Relaxed structures from a DFT study of the reaction OH* + MeOH → OMe* + H2O (surface group's replacement) on hydroxylated monoclinic HfO2(-111), with 2.3 terminal OH and 2.3 bridging OH per nm²

They can include metastable forms, forms that only their symmetry keeps from distorting, and reference structures, such as a clean host or a free molecule. Many lattices were held, and may come from another functional. Learned potentials proposed many of the starting structures, and made any amorphous part.

A slab (1 C, 16 H, 36 Hf and 79 O atoms), relaxed in r2SCAN+rVV10 with the first 45 atoms held:
132
Lattice="11.8704 0 0 -4.9449 11.0328 0 0 0 25" pbc="T T F"
H 5.751 0.775 6.004
H 0.148 4.439 6
H 6.411 8.122 6.001
O 6.536 0.742 6.556
O 0.933 4.409 6.553
O 7.196 8.091 6.554
H 7.313 2.317 6.789
H 1.708 5.995 6.787
H -3.897 9.674 6.787
O 7.827 3.063 7.194
O 2.221 6.74 7.193
O -3.384 10.418 7.194
O 10.59 0.437 7.717
O 4.985 4.115 7.717
O -0.62 7.793 7.717
O 4.18 0.523 7.891
O -1.425 4.201 7.891
O 4.84 7.878 7.891
O 1.743 1.992 8.309
Hf 9.5 2.307 8.263
O 8.008 5.67 8.308
Hf 3.895 5.984 8.263
O 2.403 9.348 8.307
Hf -1.71 9.662 8.263
Hf 6.26 0.164 8.485
O 8.253 0.694 8.528
Hf 3.756 2.563 8.468
Hf 0.655 3.841 8.484
O 2.648 4.372 8.528
Hf -1.849 6.241 8.467
Hf 6.92 7.519 8.484
O -2.957 8.05 8.527
Hf 4.416 9.918 8.467
Hf 0.508 0.409 8.787
Hf 6.774 4.087 8.787
Hf 1.168 7.764 8.787
O 5.817 2.116 9.188
O 0.213 5.793 9.187
O 6.478 9.47 9.187
O -0.556 2.245 9.378
O 5.71 5.923 9.378
O 0.104 9.6 9.378
O 8.502 3.201 9.728
O 2.897 6.879 9.728
O -2.708 10.556 9.728
O 3.701 2.768 10.432
O -1.908 6.456 10.435
O 4.368 10.13 10.434
O 6.611 0.148 10.79
O 1.006 3.832 10.777
O 7.279 7.51 10.787
O 0.207 0.296 10.943
O 6.472 3.977 10.934
O 0.863 7.659 10.943
Hf 5.493 1.976 11.29
Hf -0.117 5.66 11.289
Hf 6.158 9.333 11.287
Hf -0.267 2.281 11.538
Hf 5.997 5.96 11.536
O 4.222 0.414 11.607
O -1.386 4.088 11.594
O 4.885 7.768 11.59
Hf 0.386 9.639 11.585
O 9.63 1.673 11.694
Hf 8.512 3.486 11.748
O 4.025 5.367 11.681
Hf 2.903 7.179 11.748
O -1.592 9.038 11.693
Hf -2.692 10.853 11.757
Hf 8.355 0.11 11.984
Hf 2.755 3.806 11.97
Hf -2.853 7.472 11.997
O 1.772 1.804 12.34
O 8.033 5.466 12.344
O 2.434 9.155 12.346
O 7.231 1.949 12.505
O 1.627 5.637 12.492
O -3.973 9.309 12.526
O 4.556 3.01 12.831
O -1.077 6.664 12.843
O 5.197 10.302 12.851
O -0.27 2.574 13.559
O 6.015 6.274 13.566
O 0.384 9.902 13.609
O 8.795 3.523 13.914
O 3.211 7.195 13.91
O -2.382 10.915 13.947
O 2.437 3.692 14.054
O -3.22 7.314 14.106
O 3.097 11.027 14.077
Hf 1.474 1.708 14.484
Hf 7.756 5.359 14.481
Hf 2.113 9.045 14.496
O 0.001 5.058 14.75
O 5.588 1.408 14.794
Hf 7.586 1.926 14.804
Hf 4.493 3.233 14.788
Hf 1.984 5.612 14.797
Hf -1.114 6.875 14.806
Hf -3.574 9.315 14.783
Hf 5.157 10.572 14.8
O 0.22 0.13 14.881
O 6.314 8.755 14.935
Hf -1.257 3.466 15.035
O 6.514 3.783 15.017
Hf 4.999 7.164 15.024
O 0.909 7.437 14.994
Hf -0.613 10.852 15.171
O -1.54 8.854 15.265
O 9.665 1.567 15.407
O 4.066 5.268 15.434
O 3.252 1.754 15.54
O 3.93 9.016 15.546
O -2.343 5.311 15.57
O 0.416 2.703 16.098
O 6.625 6.298 16.126
O 1.18 10.07 16.074
H 0.938 3.461 16.485
H 1.678 10.803 16.513
O 1.712 4.982 16.723
H 6.374 5.571 16.709
O 7.332 1.395 16.762
O -3.515 9.496 16.836
H 2.521 4.94 17.24
H -2.223 10.131 17.225
O -1.315 10.629 17.238
H 8.155 1.353 17.258
H -4.3 9.797 17.301
H 2.873 1.345 18.088
H 4.635 1.096 18.205
C 3.661 0.604 18.25
H 3.547 0.132 19.229

A slab (1 C, 16 H, 36 Hf and 79 O atoms), relaxed in r2SCAN+rVV10 with the first 45 atoms held:
132
Lattice="11.8704 0 0 -4.9449 11.0328 0 0 0 25" pbc="T T F"
H 5.751 0.775 6.004
H 0.148 4.439 6
H 6.411 8.122 6.001
O 6.536 0.742 6.556
O 0.933 4.409 6.553
O 7.196 8.091 6.554
H 7.313 2.317 6.789
H 1.708 5.995 6.787
H -3.897 9.674 6.787
O 7.827 3.063 7.194
O 2.221 6.74 7.193
O -3.384 10.418 7.194
O 10.59 0.437 7.717
O 4.985 4.115 7.717
O -0.62 7.793 7.717
O 4.18 0.523 7.891
O -1.425 4.201 7.891
O 4.84 7.878 7.891
O 1.743 1.992 8.309
Hf 9.5 2.307 8.263
O 8.008 5.67 8.308
Hf 3.895 5.984 8.263
O 2.403 9.348 8.307
Hf -1.71 9.662 8.263
Hf 6.26 0.164 8.485
O 8.253 0.694 8.528
Hf 3.756 2.563 8.468
Hf 0.655 3.841 8.484
O 2.648 4.372 8.528
Hf -1.849 6.241 8.467
Hf 6.92 7.519 8.484
O -2.957 8.05 8.527
Hf 4.416 9.918 8.467
Hf 0.508 0.409 8.787
Hf 6.774 4.087 8.787
Hf 1.168 7.764 8.787
O 5.817 2.116 9.188
O 0.213 5.793 9.187
O 6.478 9.47 9.187
O -0.556 2.245 9.378
O 5.71 5.923 9.378
O 0.104 9.6 9.378
O 8.502 3.201 9.728
O 2.897 6.879 9.728
O -2.708 10.556 9.728
O 3.701 2.765 10.432
O -1.91 6.445 10.432
O 4.367 10.128 10.438
O 6.612 0.147 10.797
O 1.006 3.831 10.775
O 7.275 7.516 10.79
O 0.209 0.294 10.944
O 6.47 3.973 10.933
O 0.862 7.66 10.945
Hf 5.496 1.976 11.291
Hf -0.112 5.654 11.285
Hf 6.148 9.337 11.289
Hf -0.267 2.279 11.538
Hf 5.994 5.957 11.535
O 4.224 0.414 11.607
O -1.384 4.085 11.6
O 4.885 7.769 11.602
Hf 0.384 9.639 11.603
O 9.628 1.669 11.689
Hf 8.512 3.479 11.748
O 4.023 5.369 11.677
Hf 2.898 7.182 11.75
O -1.599 9.037 11.69
Hf -2.684 10.863 11.752
Hf 8.353 0.109 11.997
Hf 2.757 3.807 11.969
Hf -2.85 7.462 11.981
O 1.771 1.809 12.338
O 8.03 5.458 12.335
O 2.435 9.157 12.353
O 7.231 1.947 12.511
O 1.626 5.639 12.488
O -3.971 9.314 12.536
O 4.56 3.013 12.83
O -1.079 6.66 12.83
O 5.206 10.313 12.863
O -0.277 2.556 13.562
O 6.002 6.246 13.569
O 0.371 9.882 13.624
O 8.791 3.521 13.917
O 3.2 7.195 13.914
O -2.383 10.921 13.936
O 2.435 3.701 14.047
O -3.24 7.299 14.079
O 3.095 11.024 14.089
Hf 1.474 1.711 14.487
Hf 7.753 5.351 14.471
Hf 2.096 9.051 14.507
O -0.002 5.049 14.735
Hf -3.584 9.313 14.701
O 5.581 1.41 14.821
Hf 7.576 1.919 14.822
Hf 4.496 3.238 14.788
Hf 1.979 5.611 14.802
Hf -1.115 6.866 14.789
Hf 5.163 10.568 14.82
O 0.246 0.109 14.918
O 6.321 8.738 14.904
Hf -1.26 3.46 15.034
O 6.516 3.786 15.037
Hf 4.989 7.162 15.019
O 0.897 7.432 15.005
O -1.591 8.828 15.231
Hf -0.649 10.858 15.23
O 9.67 1.561 15.407
O 4.065 5.275 15.444
O 3.244 1.783 15.525
O 3.935 9.013 15.547
O -2.347 5.32 15.571
O 0.412 2.707 16.093
O 6.636 6.315 16.138
O 1.164 10.066 16.093
H 0.934 3.463 16.486
H 1.664 10.792 16.539
O 1.7 4.98 16.723
H 6.366 5.565 16.684
O 7.351 1.387 16.774
O -3.641 9.373 16.912
H -2.696 9.836 17.135
O -1.528 10.62 17.102
H 8.176 1.338 17.267
H 2.502 4.93 17.251
H -3.699 8.515 17.347
H 2.673 1.29 18.041
C 3.474 0.548 18.142
H 4.436 1.077 18.132
H 3.379 0.044 19.111

A slab (1 C, 16 H, 36 Hf and 79 O atoms), relaxed in r2SCAN+rVV10 with the first 45 atoms held:
132
Lattice="11.8704 0 0 -4.9449 11.0328 0 0 0 25" pbc="T T F"
H 5.751 0.775 6.004
H 0.148 4.439 6
H 6.411 8.122 6.001
O 6.536 0.742 6.556
O 0.933 4.409 6.553
O 7.196 8.091 6.554
H 7.313 2.317 6.789
H 1.708 5.995 6.787
H -3.897 9.674 6.787
O 7.827 3.063 7.194
O 2.221 6.74 7.193
O -3.384 10.418 7.194
O 10.59 0.437 7.717
O 4.985 4.115 7.717
O -0.62 7.793 7.717
O 4.18 0.523 7.891
O -1.425 4.201 7.891
O 4.84 7.878 7.891
O 1.743 1.992 8.309
Hf 9.5 2.307 8.263
O 8.008 5.67 8.308
Hf 3.895 5.984 8.263
O 2.403 9.348 8.307
Hf -1.71 9.662 8.263
Hf 6.26 0.164 8.485
O 8.253 0.694 8.528
Hf 3.756 2.563 8.468
Hf 0.655 3.841 8.484
O 2.648 4.372 8.528
Hf -1.849 6.241 8.467
Hf 6.92 7.519 8.484
O -2.957 8.05 8.527
Hf 4.416 9.918 8.467
Hf 0.508 0.409 8.787
Hf 6.774 4.087 8.787
Hf 1.168 7.764 8.787
O 5.817 2.116 9.188
O 0.213 5.793 9.187
O 6.478 9.47 9.187
O -0.556 2.245 9.378
O 5.71 5.923 9.378
O 0.104 9.6 9.378
O 8.502 3.201 9.728
O 2.897 6.879 9.728
O -2.708 10.556 9.728
O 3.701 2.764 10.432
O -1.91 6.445 10.432
O 4.367 10.127 10.438
O 6.612 0.147 10.797
O 1.005 3.83 10.775
O 7.275 7.516 10.79
O 0.209 0.293 10.943
O 6.47 3.973 10.933
O 0.862 7.66 10.945
Hf 5.496 1.976 11.291
Hf -0.112 5.654 11.285
Hf 6.148 9.337 11.289
Hf -0.268 2.279 11.538
Hf 5.994 5.957 11.535
O 4.224 0.413 11.607
O -1.385 4.085 11.601
O 4.885 7.769 11.602
Hf 0.384 9.639 11.603
O 9.628 1.669 11.689
Hf 8.511 3.478 11.747
O 4.023 5.369 11.677
Hf 2.898 7.182 11.75
O -1.599 9.037 11.689
Hf -2.684 10.863 11.752
Hf 8.353 0.109 11.997
Hf 2.757 3.807 11.969
Hf -2.85 7.462 11.98
O 1.771 1.809 12.338
O 8.03 5.458 12.335
O 2.435 9.157 12.354
O 7.231 1.946 12.511
O 1.626 5.639 12.488
O -3.971 9.313 12.535
O 4.56 3.013 12.829
O -1.079 6.66 12.83
O 5.206 10.314 12.863
O -0.278 2.554 13.562
O 6.002 6.246 13.568
O 0.37 9.881 13.625
O 8.79 3.52 13.917
O 3.199 7.195 13.914
O -2.383 10.92 13.936
O 2.435 3.702 14.046
O -3.241 7.299 14.078
O 3.094 11.023 14.089
Hf 1.474 1.711 14.488
Hf 7.753 5.35 14.471
Hf 2.095 9.051 14.506
O -0.003 5.049 14.734
Hf -3.584 9.313 14.7
O 5.58 1.41 14.822
Hf 7.576 1.918 14.822
Hf 4.496 3.238 14.788
Hf 1.979 5.611 14.801
Hf -1.116 6.865 14.788
Hf 5.163 10.567 14.821
O 0.246 0.107 14.92
O 6.321 8.738 14.903
Hf -1.26 3.459 15.034
O 6.516 3.785 15.037
Hf 4.989 7.162 15.018
O 0.897 7.432 15.006
O -1.594 8.827 15.233
Hf -0.65 10.857 15.232
O 9.671 1.56 15.406
O 4.064 5.275 15.444
O 3.244 1.784 15.524
O 3.936 9.012 15.546
O -2.348 5.319 15.571
O 0.412 2.707 16.093
O 6.637 6.315 16.138
O 1.165 10.065 16.093
H 0.934 3.463 16.486
H 1.664 10.79 16.541
O 1.699 4.98 16.722
H 6.368 5.566 16.685
O 7.351 1.388 16.775
O -3.644 9.366 16.915
H -2.706 9.825 17.139
O -1.525 10.621 17.101
H 8.175 1.34 17.27
H 2.501 4.929 17.25
H -3.696 8.502 17.34
C 3.487 0.553 18.137
H 4.435 1.105 18.099
H 2.665 1.276 18.058
H 3.432 0.049 19.109

A slab (1 C, 16 H, 36 Hf and 79 O atoms), relaxed in r2SCAN+rVV10 with the first 45 atoms held:
132
Lattice="11.8704 0 0 -4.9449 11.0328 0 0 0 25" pbc="T T F"
H 5.751 0.775 6.004
H 0.148 4.439 6
H 6.411 8.122 6.001
O 6.536 0.742 6.556
O 0.933 4.409 6.553
O 7.196 8.091 6.554
H 7.313 2.317 6.789
H 1.708 5.995 6.787
H -3.897 9.674 6.787
O 7.827 3.063 7.194
O 2.221 6.74 7.193
O -3.384 10.418 7.194
O 10.59 0.437 7.717
O 4.985 4.115 7.717
O -0.62 7.793 7.717
O 4.18 0.523 7.891
O -1.425 4.201 7.891
O 4.84 7.878 7.891
O 1.743 1.992 8.309
Hf 9.5 2.307 8.263
O 8.008 5.67 8.308
Hf 3.895 5.984 8.263
O 2.403 9.348 8.307
Hf -1.71 9.662 8.263
Hf 6.26 0.164 8.485
O 8.253 0.694 8.528
Hf 3.756 2.563 8.468
Hf 0.655 3.841 8.484
O 2.648 4.372 8.528
Hf -1.849 6.241 8.467
Hf 6.92 7.519 8.484
O -2.957 8.05 8.527
Hf 4.416 9.918 8.467
Hf 0.508 0.409 8.787
Hf 6.774 4.087 8.787
Hf 1.168 7.764 8.787
O 5.817 2.116 9.188
O 0.213 5.793 9.187
O 6.478 9.47 9.187
O -0.556 2.245 9.378
O 5.71 5.923 9.378
O 0.104 9.6 9.378
O 8.502 3.201 9.728
O 2.897 6.879 9.728
O -2.708 10.556 9.728
O 3.704 2.775 10.429
O -1.915 6.449 10.434
O 4.367 10.122 10.442
O 6.616 0.146 10.792
O 1.003 3.832 10.772
O 7.277 7.518 10.799
O 0.204 0.289 10.948
O 6.473 3.977 10.933
O 0.863 7.663 10.941
Hf 5.493 1.974 11.287
Hf -0.119 5.656 11.278
Hf 6.162 9.336 11.301
Hf -0.266 2.278 11.539
Hf 5.993 5.96 11.535
O 4.218 0.417 11.58
O -1.382 4.079 11.61
O 4.886 7.771 11.612
Hf 0.376 9.645 11.588
O 9.627 1.664 11.688
Hf 8.513 3.474 11.744
O 4.023 5.374 11.682
Hf 2.896 7.186 11.748
O -1.597 9.038 11.684
Hf -2.698 10.856 11.755
Hf 8.352 0.104 11.996
Hf 2.754 3.808 11.964
Hf -2.858 7.483 12.013
O 1.768 1.818 12.332
O 8.034 5.456 12.339
O 2.416 9.156 12.369
O 7.23 1.945 12.51
O 1.626 5.641 12.486
O -3.972 9.31 12.572
O 4.564 3.018 12.823
O -1.081 6.655 12.82
O 5.201 10.307 12.871
O -0.277 2.519 13.572
O 6.012 6.249 13.576
O 0.37 9.94 13.612
O 8.795 3.512 13.913
O 3.2 7.205 13.908
O -2.375 10.935 13.873
O 2.442 3.697 14.046
O -3.23 7.296 14.113
O 3.086 11.022 14.095
Hf 1.487 1.698 14.49
Hf 7.774 5.343 14.452
Hf 2.067 9.065 14.515
O 0.006 5.025 14.72
O 5.573 1.409 14.805
Hf 7.565 1.913 14.818
Hf 4.508 3.247 14.778
Hf 1.986 5.608 14.792
Hf -1.106 6.831 14.772
Hf 5.162 10.563 14.822
Hf -3.526 9.351 14.871
O 0.243 0.103 14.956
Hf -1.257 3.438 15.037
Hf 4.976 7.178 14.998
O 0.909 7.422 14.993
O 6.325 8.751 14.957
O 6.525 3.792 15.05
O -1.484 8.788 15.152
Hf -0.704 10.858 15.178
O 9.663 1.555 15.422
O 4.071 5.292 15.442
O 3.269 1.806 15.534
O 3.909 9.02 15.546
O -2.347 5.295 15.587
O 0.421 2.701 16.096
O 1.049 10.066 16.13
O 6.623 6.297 16.167
H 0.941 3.46 16.484
O -2.417 10.518 16.483
H 1.572 10.806 16.535
O 1.699 4.987 16.718
H 6.333 5.526 16.673
O 7.324 1.345 16.763
H 7.579 7.461 16.781
O 8.075 8.326 16.848
H 2.501 4.95 17.248
H 8.148 1.28 17.256
H -2.966 8.223 17.327
H 0.913 0.32 17.487
C 1.991 0.166 17.603
H 2.456 1.15 17.724
H -2.779 10.613 18.514

A slab (1 C, 16 H, 36 Hf and 79 O atoms), relaxed in r2SCAN+rVV10 with the first 45 atoms held:
132
Lattice="11.8704 0 0 -4.9449 11.0328 0 0 0 25" pbc="T T F"
H 5.751 0.775 6.004
H 0.148 4.439 6
H 6.411 8.122 6.001
O 6.536 0.742 6.556
O 0.933 4.409 6.553
O 7.196 8.091 6.554
H 7.313 2.317 6.789
H 1.708 5.995 6.787
H -3.897 9.674 6.787
O 7.827 3.063 7.194
O 2.221 6.74 7.193
O -3.384 10.418 7.194
O 10.59 0.437 7.717
O 4.985 4.115 7.717
O -0.62 7.793 7.717
O 4.18 0.523 7.891
O -1.425 4.201 7.891
O 4.84 7.878 7.891
O 1.743 1.992 8.309
Hf 9.5 2.307 8.263
O 8.008 5.67 8.308
Hf 3.895 5.984 8.263
O 2.403 9.348 8.307
Hf -1.71 9.662 8.263
Hf 6.26 0.164 8.485
O 8.253 0.694 8.528
Hf 3.756 2.563 8.468
Hf 0.655 3.841 8.484
O 2.648 4.372 8.528
Hf -1.849 6.241 8.467
Hf 6.92 7.519 8.484
O -2.957 8.05 8.527
Hf 4.416 9.918 8.467
Hf 0.508 0.409 8.787
Hf 6.774 4.087 8.787
Hf 1.168 7.764 8.787
O 5.817 2.115 9.188
O 0.213 5.793 9.187
O 6.478 9.47 9.187
O -0.555 2.245 9.378
O 5.71 5.923 9.378
O 0.105 9.6 9.378
O 8.502 3.201 9.729
O 2.897 6.879 9.728
O -2.708 10.556 9.728
O 3.705 2.767 10.435
O -1.906 6.448 10.434
O 4.359 10.129 10.442
O 6.621 0.151 10.794
O 1.005 3.829 10.776
O 7.268 7.511 10.792
O 0.207 0.299 10.941
O 6.474 3.973 10.941
O 0.866 7.655 10.938
Hf 5.5 1.976 11.295
Hf -0.116 5.656 11.291
Hf 6.132 9.348 11.319
Hf -0.269 2.28 11.539
Hf 5.997 5.959 11.539
Hf 0.395 9.639 11.54
O 4.226 0.415 11.602
O -1.385 4.093 11.604
O 4.879 7.765 11.616
O 9.628 1.683 11.687
O 4.018 5.361 11.671
O -1.588 9.04 11.674
Hf -2.695 10.855 11.743
Hf 8.511 3.491 11.751
Hf 2.901 7.171 11.751
Hf 8.382 0.105 12.021
Hf 2.756 3.798 11.975
Hf -2.852 7.472 11.979
O 1.769 1.804 12.34
O 8.035 5.475 12.349
O 2.422 9.152 12.361
O 7.241 1.944 12.52
O 1.623 5.622 12.497
O -3.969 9.308 12.513
O 4.548 3.005 12.843
O -1.064 6.684 12.845
O 5.199 10.338 12.885
O -0.272 2.57 13.563
O 5.988 6.213 13.571
O 0.366 9.893 13.573
O 8.795 3.539 13.917
O 3.177 7.179 13.9
O -2.388 10.894 13.898
O 2.43 3.667 14.074
O -3.19 7.339 14.086
O 3.085 11.01 14.127
Hf 1.471 1.699 14.482
Hf 7.729 5.363 14.498
Hf 2.114 9.03 14.504
O 5.588 1.4 14.745
O -0.02 5.085 14.745
Hf -3.622 9.31 14.738
Hf 7.585 1.936 14.801
Hf 4.487 3.218 14.806
Hf 1.975 5.607 14.791
Hf -1.124 6.895 14.809
O 6.258 8.747 14.777
O 0.252 0.118 14.897
Hf 5.134 10.568 14.935
Hf -1.267 3.48 15.024
O 6.502 3.779 15.001
Hf 4.985 7.15 15.021
O 0.886 7.451 15.005
Hf -0.603 10.834 15.034
O 9.654 1.605 15.418
O 4.051 5.251 15.405
O -1.592 8.934 15.412
O 3.883 8.95 15.544
O 3.256 1.667 15.57
O -2.352 5.349 15.573
O 0.422 2.726 16.082
O 6.671 6.386 16.101
O 1.062 10.067 16.096
H 0.942 3.485 16.474
H 7.175 7.119 16.512
H 1.582 10.819 16.493
O 7.289 1.332 16.73
O 1.696 5.001 16.721
O -3.971 8.908 16.764
H 6.555 9.725 17.086
O 5.733 10.312 17.114
H 8.082 1.285 17.272
H 2.497 4.958 17.252
H -3.19 8.922 17.326
H -0.17 1.041 17.589
C 10.972 0.351 18.021
H 10.046 0.891 18.218
H 6.398 10.966 18.961

A slab (1 C, 16 H, 36 Hf and 79 O atoms), relaxed in r2SCAN+rVV10 with the first 45 atoms held:
132
Lattice="11.8704 0 0 -4.9449 11.0328 0 0 0 25" pbc="T T F"
H 5.751 0.775 6.004
H 0.148 4.439 6
H 6.411 8.122 6.001
O 6.536 0.742 6.556
O 0.933 4.409 6.553
O 7.196 8.091 6.554
H 7.313 2.317 6.789
H 1.708 5.995 6.787
H -3.897 9.674 6.787
O 7.827 3.063 7.194
O 2.221 6.74 7.193
O -3.384 10.418 7.194
O 10.59 0.437 7.717
O 4.985 4.115 7.717
O -0.62 7.793 7.717
O 4.18 0.523 7.891
O -1.425 4.201 7.891
O 4.84 7.878 7.891
O 1.743 1.992 8.309
Hf 9.5 2.307 8.263
O 8.008 5.67 8.308
Hf 3.895 5.984 8.263
O 2.403 9.348 8.307
Hf -1.71 9.662 8.263
Hf 6.26 0.164 8.485
O 8.253 0.694 8.528
Hf 3.756 2.563 8.468
Hf 0.655 3.841 8.484
O 2.648 4.372 8.528
Hf -1.849 6.241 8.467
Hf 6.92 7.519 8.484
O -2.957 8.05 8.527
Hf 4.416 9.918 8.467
Hf 0.508 0.409 8.787
Hf 6.774 4.087 8.787
Hf 1.168 7.764 8.787
O 5.817 2.115 9.188
O 0.213 5.793 9.187
O 6.478 9.47 9.187
O -0.555 2.245 9.378
O 5.71 5.923 9.378
O 0.105 9.6 9.378
O 8.502 3.201 9.729
O 2.897 6.879 9.728
O -2.708 10.556 9.728
O 3.704 2.767 10.435
O -1.905 6.451 10.434
O 4.358 10.128 10.441
O 6.62 0.152 10.794
O 1.007 3.829 10.778
O 7.268 7.511 10.79
O 0.207 0.3 10.941
O 6.474 3.973 10.941
O 0.865 7.655 10.937
Hf 5.5 1.976 11.295
Hf -0.115 5.656 11.291
Hf 6.133 9.347 11.318
Hf -0.269 2.281 11.54
Hf 5.997 5.958 11.537
Hf 0.395 9.639 11.541
O 4.226 0.415 11.605
O -1.385 4.093 11.6
O 4.88 7.764 11.617
O 9.628 1.684 11.69
O 4.018 5.36 11.672
Hf 2.901 7.17 11.75
O -1.587 9.04 11.676
Hf -2.695 10.857 11.744
Hf 8.512 3.493 11.75
Hf 8.382 0.105 12.019
Hf 2.756 3.796 11.979
Hf -2.851 7.472 11.978
O 1.769 1.803 12.344
O 8.036 5.479 12.346
O 2.421 9.151 12.359
O 7.241 1.945 12.521
O 1.624 5.622 12.5
O -3.968 9.309 12.508
O 4.549 3.004 12.844
O -1.064 6.683 12.845
O 5.195 10.336 12.881
O -0.269 2.578 13.564
O 5.988 6.203 13.57
O 0.367 9.894 13.575
O 8.793 3.55 13.912
O 3.178 7.186 13.902
O -2.391 10.893 13.902
O 2.43 3.667 14.078
O -3.189 7.339 14.087
O 3.081 11.006 14.123
Hf 1.464 1.699 14.492
Hf 7.732 5.363 14.496
Hf 2.115 9.033 14.501
O -0.018 5.087 14.75
Hf -3.624 9.31 14.735
O 5.588 1.4 14.754
Hf 7.587 1.939 14.792
Hf 4.488 3.217 14.808
Hf 1.976 5.608 14.795
Hf -1.122 6.894 14.809
O 6.259 8.738 14.754
O 0.243 0.111 14.895
Hf 5.136 10.573 14.929
Hf -1.266 3.48 15.029
O 6.503 3.779 15.006
Hf 4.989 7.15 15.012
O 0.888 7.454 15.006
Hf -0.605 10.833 15.037
O 9.646 1.612 15.384
O 4.053 5.254 15.405
O -1.591 8.932 15.414
O 3.255 1.667 15.57
O -2.352 5.351 15.576
O 3.884 8.957 15.557
O 0.413 2.717 16.084
O 6.67 6.393 16.105
O 1.067 10.071 16.1
H 0.932 3.468 16.487
H 7.177 7.124 16.513
H 1.588 10.828 16.486
O 7.318 1.326 16.728
O 1.701 5.006 16.725
O -3.967 8.973 16.774
H 6.648 9.908 17.1
O 5.751 10.376 17.098
H 8.128 1.316 17.248
H 2.505 4.954 17.251
H -3.169 8.989 17.312
H 3.916 10.096 17.985
H 5.046 8.75 18.2
C 4.961 9.841 18.162
H 5.295 10.264 19.114

A slab (1 C, 16 H, 36 Hf and 79 O atoms), relaxed in r2SCAN+rVV10 with the first 45 atoms held:
132
Lattice="11.8704 0 0 -4.9449 11.0328 0 0 0 25" pbc="T T F"
H 5.751 0.775 6.004
H 0.148 4.439 6
H 6.411 8.122 6.001
O 6.536 0.742 6.556
O 0.933 4.409 6.553
O 7.196 8.091 6.554
H 7.313 2.317 6.789
H 1.708 5.995 6.787
H -3.897 9.674 6.787
O 7.827 3.063 7.194
O 2.221 6.74 7.193
O -3.384 10.418 7.194
O 10.59 0.437 7.717
O 4.985 4.115 7.717
O -0.62 7.793 7.717
O 4.18 0.523 7.891
O -1.425 4.201 7.891
O 4.84 7.878 7.891
O 1.743 1.992 8.309
Hf 9.5 2.307 8.263
O 8.008 5.67 8.308
Hf 3.895 5.984 8.263
O 2.403 9.348 8.307
Hf -1.71 9.662 8.263
Hf 6.26 0.164 8.485
O 8.253 0.694 8.528
Hf 3.756 2.563 8.468
Hf 0.655 3.841 8.484
O 2.648 4.372 8.528
Hf -1.849 6.241 8.467
Hf 6.92 7.519 8.484
O -2.957 8.05 8.527
Hf 4.416 9.918 8.467
Hf 0.508 0.409 8.787
Hf 6.774 4.087 8.787
Hf 1.168 7.764 8.787
O 5.817 2.115 9.188
O 0.213 5.793 9.187
O 6.478 9.47 9.187
O -0.555 2.245 9.378
O 5.71 5.923 9.378
O 0.105 9.6 9.378
O 8.502 3.201 9.729
O 2.897 6.879 9.728
O -2.708 10.556 9.728
O 3.705 2.765 10.435
O -1.904 6.452 10.433
O 4.357 10.132 10.441
O 6.622 0.151 10.795
O 1.006 3.829 10.777
O 7.268 7.511 10.79
O 0.205 0.299 10.941
O 6.474 3.973 10.941
O 0.866 7.655 10.937
Hf 5.502 1.975 11.293
Hf -0.116 5.656 11.292
Hf 6.132 9.348 11.318
Hf -0.27 2.281 11.541
Hf 5.998 5.959 11.539
Hf 0.396 9.638 11.541
O 4.228 0.414 11.604
O -1.388 4.094 11.596
O 4.88 7.763 11.615
O 9.627 1.685 11.695
O 4.018 5.358 11.672
Hf 2.903 7.168 11.749
O -1.585 9.04 11.676
Hf -2.695 10.856 11.744
Hf 8.51 3.493 11.752
Hf 8.38 0.106 12.026
Hf 2.754 3.796 11.975
Hf -2.851 7.473 11.978
O 1.77 1.802 12.341
O 8.035 5.48 12.346
O 2.424 9.149 12.36
O 7.239 1.945 12.527
O 1.624 5.623 12.498
O -3.966 9.309 12.507
O 4.549 3 12.84
O -1.063 6.682 12.846
O 5.188 10.332 12.878
O -0.259 2.596 13.56
O 5.988 6.203 13.571
O 0.374 9.893 13.578
O 8.791 3.558 13.917
O 3.182 7.184 13.902
O -2.38 10.893 13.899
O 2.432 3.669 14.074
O -3.187 7.34 14.087
O 3.068 11.001 14.14
Hf 1.466 1.7 14.488
Hf 7.733 5.366 14.499
Hf 2.127 9.024 14.498
Hf -3.625 9.309 14.739
O 5.589 1.402 14.782
Hf 7.603 1.946 14.806
Hf 4.485 3.221 14.798
O -0.017 5.087 14.753
Hf 1.976 5.607 14.796
Hf -1.12 6.894 14.811
O 6.262 8.735 14.754
O 0.25 0.109 14.858
Hf 5.138 10.576 14.927
Hf -1.265 3.479 15.031
O 6.499 3.781 15.008
Hf 4.992 7.152 15.018
O 0.89 7.454 15.007
Hf -0.606 10.832 15.028
O 9.661 1.593 15.327
O 4.053 5.251 15.408
O -1.586 8.936 15.42
O 3.254 1.671 15.572
O -2.349 5.353 15.576
O 3.887 8.951 15.567
O 0.411 2.71 16.084
O 6.671 6.392 16.109
O 1.074 10.063 16.111
H 0.93 3.458 16.49
H 7.175 7.127 16.515
H 1.629 10.777 16.494
O 1.702 5.005 16.726
O 7.432 1.504 16.787
O -3.976 8.948 16.772
H 6.595 9.865 17.145
O 5.776 10.443 17.06
H 2.507 4.961 17.25
H 6.651 1.798 17.265
H -3.181 8.957 17.315
H 9.057 0.043 18.053
H 4.432 9.328 18.207
C 4.89 10.321 18.177
H 5.441 10.513 19.1
